First-principles data

With PBE0@PBE, we obtain for a sheet of ordered Hf0.5Zr0.5S2 (biaxially strained in plane by -1.5%) a CBM depth below vacuum of 4.52 eV.
Calculations on a sheet of TiPt2S2Se4 (+2% uniaxial strain along a shortest lattice vector) with DFT-r2SCAN (remark: doubtful) yield a CBM depth below vacuum of 4.99 eV.
Calculations on a sheet of ordered W0.5Mo0.5S2 (+1% in-plane uniaxial strain perpendicular to the shortest lattice vector) with TPSS yield a CBM depth below vacuum of 4.07 eV.
Calculations on a sheet of ordered Mo0.5W0.5Te2 (biaxially strained in plane by +0.75%) with DFT (LDA) yield a CBM depth below vacuum of 3.94 eV.
With DFT-PBEsol, we obtain for a sheet of ordered W0.5Mo0.5Se2 a CBM depth below vacuum of 3.71 eV.
With PBE+rVV10L, we obtain for a sheet of ordered Zr0.25Hf0.75S2 a CBM depth below vacuum of 5.20 eV.
Calculations on a sheet of ordered WSe0.5S1.5 with DFT (LDA) (remark: doubtful) yield a CBM depth below vacuum of 3.71 eV.
With revPBE, we obtain for a sheet of As1 Sc1 Se2 Te1 (remark: doubtful) a CBM depth below vacuum of 4.25 eV.
Calculations on a sheet of ZnSe with DFT-PBE yield a CBM depth below vacuum of 4.81 eV.
With DFT (LDA), we obtain for a sheet of Sb2S3 (+1.2% uniaxial strain along a shortest lattice vector) a CBM depth below vacuum of 5.24 eV.
Calculations on a sheet of S1 Se1 W1 with DFT-r2SCAN yield a CBM depth below vacuum of 3.68 eV.
Calculations on a sheet of stannic oxide (in-plane uniaxial ε = +2%, ⊥ shortest lattice translation, other dimensions kept constant) with DFT-PBE yield a CBM depth below vacuum of 5.83 eV.